Computed values

According to HSE06+D3(BJ), cubic PO$_2$ [Im$\bar{3}$] has a computed band gap of 4.91 eV.